Bi4Ca2Sn in I4/mmm, neutral missing calcium atom, 28-atom supercell / HSEsol / density of states N(E) averaged over approximately EF ± 0.4 eV: 0.426 states/eV per atom
AuBi3Ca4 in P4/mmm, silver on the gold site, 1 in every 4 substituted / GGA-PBEsol (remark: doubtful) / density of states N(E) averaged over approximately EF ± 0.4 eV: 0.342 states/eV per atom
CuGaMg3Y3Zn in P3, neutral gallium antisite on the yttrium site, 27-atom supercell / HISS / density of states N(E) averaged over approximately EF ± 0.4 eV: 0.502 states/eV per atom
MgLa2Pd3As4 in P-4m2, Li substituting for Mg, 1 in 4 / r²SCAN / density of states N(E) averaged over approximately EF ± 0.4 eV: 0.325 states/eV per atom
Mn2ZrCSi in Cmcm / r²SCAN / density of states N(E) averaged over approximately EF ± 0.4 eV: 0.504 states/eV per atom / degree of spin polarisation around EF: -3.30 % / highest spin magnetic moment among all atomic sites: 1.550 Bohr magnetons
AlMn8Ti3 in P3m1, hafnium on the titanium site (next to 3 Al, 12 Mn and 1 Ti), 1 in every 9 substituted / DFT-LDA / density of states N(E) averaged over approximately EF ± 0.4 eV: 1.180 states/eV per atom
SiTiW in Pnma, neutral silicon antisite on the tungsten site, 24-atom supercell / HSE / density of states N(E) averaged over approximately EF ± 0.4 eV: 0.341 states/eV per atom
C4NbSi2W in P3m1 / HSE / density of states N(E) averaged over approximately EF ± 0.4 eV: 0.254 states/eV per atom
Al7Y3Zn4 in C2/m, mercury on the zinc site (9-fold site), 1 in every 12 substituted / r2SCAN+SOC / density of states N(E) averaged over approximately EF ± 0.4 eV: 0.340 states/eV per atom
Ga3Mg3Zr2 in Pmmm / HSE12 / density of states N(E) averaged over approximately EF ± 0.4 eV: 0.267 states/eV per atom
Al5Mo in R-3c, bismuth on the aluminum site (next to 10 Al and 2 Mo), x_Bi = 2.5% / HSE / density of states N(E) averaged over approximately EF ± 0.4 eV: 0.256 states/eV per atom
Nb3O10Sr4 in I4/mmm / HSE / density of states N(E) averaged over approximately EF ± 0.4 eV: 0.177 states/eV per atom
PtSi3Y2 in P6/mmm / r2SCAN+SOC / density of states N(E) averaged over approximately EF ± 0.4 eV: 0.310 states/eV per atom
Co2CrTi in P4/mmm, neutral cobalt antisite on the titanium site, 32-atom supercell / GAM (remark: doubtful) / density of states N(E) averaged over approximately EF ± 0.4 eV: 0.753 states/eV per atom / degree of spin polarisation around EF: 25.53 % / net spin magnetisation per cell: 37.49 Bohr magnetons / highest spin magnetic moment among all atomic sites: 2.466 Bohr magnetons
B1 hafnium monocarbide, fluorine on the carbon site, x_F = 12.5% / GAM / density of states N(E) averaged over approximately EF ± 0.4 eV: 0.242 states/eV per atom
La2Ag2SiSn in P3m1, neutral N interstitial, 24-atom cell / DFT-LDA / density of states N(E) averaged over approximately EF ± 0.4 eV: 0.352 states/eV per atom
Al5NbTi4 in Cm, neutral missing aluminum atom (next to 5 Al and 7 Ti), 30-atom supercell / r2SCAN+D3(BJ)-ATM / density of states N(E) averaged over approximately EF ± 0.4 eV: 0.782 states/eV per atom
Al7GeTi4 in C2, distant dopant pair / HSE / density of states N(E) averaged over approximately EF ± 0.4 eV: 0.377 states/eV per atom
B6Fe3Ni20 in Fm-3m / mTASK / density of states N(E) averaged over approximately EF ± 0.4 eV: 0.600 states/eV per atom / degree of spin polarisation around EF: -39.53 % / highest spin magnetic moment among all atomic sites: 3.622 Bohr magnetons
epsilon-titanium monoxide / r²SCAN / density of states N(E) averaged over approximately EF ± 0.4 eV: 0.168 states/eV per atom
AgCu6Ni in Pm / WC / density of states N(E) averaged over approximately EF ± 0.4 eV: 0.440 states/eV per atom
GeMg2SiSr2 in P4mm, neutral missing silicon atom, 24-atom supercell / GGA-PBEsol / density of states N(E) averaged over approximately EF ± 0.4 eV: 0.381 states/eV per atom
Mg2Au4CuSn in R-3m / HSE / density of states N(E) averaged over approximately EF ± 0.4 eV: 0.241 states/eV per atom
AlCuNiZr in F-43m, gallium on the aluminum site, 1 in every 8 substituted / HSE / density of states N(E) averaged over approximately EF ± 0.4 eV: 0.318 states/eV per atom